First-principles data

Q: What does r2SCAN meta-GGA give for Lu2Au (space group P-62m, No. 189) (non-spin-polarized)?
A: The formation enthalpy is -0.65 eV atom⁻¹.

Q: What does r2SCAN meta-GGA give for Lu2TiO5 (space group P21/m)?
A: The formation enthalpy is -3.69 eV atom⁻¹.

Task: estimate the r2SCAN meta-GGA result for Li2TlBi (space group Fm-3m).
Answer: formation enthalpy -0.42 eV atom⁻¹

Q: What does r2SCAN meta-GGA give for ScNi4Al (space group F-43m, No. 216)?
A: The formation enthalpy is -0.47 eV atom⁻¹.

Q: What does r2SCAN meta-GGA give for NiCoSe2 (space group P-3m1, No. 164) (non-spin-polarized)?
A: The formation enthalpy is -0.18 eV atom⁻¹.

Task: estimate the r2SCAN meta-GGA result for Ca3Y2Ni2 (space group P-6m2, No. 187).
Answer: formation enthalpy -0.17 eV atom⁻¹

Task: estimate the r2SCAN meta-GGA result for CrSeI (space group Pmmn, No. 59).
Answer: formation enthalpy -0.76 eV atom⁻¹

Task: estimate the DFT (PBE) result for Nb3Pd4Sb4 (space group P-43m, No. 215).
Answer: formation enthalpy -0.16 eV atom⁻¹

Task: estimate the DFT (PBE) result for LaMn2Al2B (space group P4/mmm) (no spin).
Answer: formation enthalpy -0.29 eV atom⁻¹

Q: What does r2SCAN meta-GGA give for LaPtGe (space group P-6m2, No. 187)?
A: The formation enthalpy is -1.18 eV atom⁻¹.

Q: What does r2SCAN meta-GGA give for Li2Ga3 (space group I41/amd, No. 141)?
A: The formation enthalpy is -0.33 eV atom⁻¹.

Task: estimate the r2SCANh result for MgCd2WO6 (space group R3, No. 146).
Answer: formation enthalpy -2.06 eV atom⁻¹

Q: What does r2SCAN meta-GGA give for ordered Ga0.5Al1.5O3 (space group R-3, No. 148)?
A: The formation enthalpy is -2.99 eV atom⁻¹.

Q: What does r2SCAN meta-GGA give for Ba2Mn2As2O (space group P-4m2, No. 115)?
A: The formation enthalpy is -1.47 eV atom⁻¹.

Q: What does r2SCAN+rVV10 give for LaRhSb (space group Pnma, No. 62)?
A: The formation enthalpy is -1.10 eV atom⁻¹.

Q: What does r2SCAN+U give for Mg4Mn5(AsO4)6 (space group Pc, No. 7)?
A: The formation enthalpy is -2.04 eV atom⁻¹.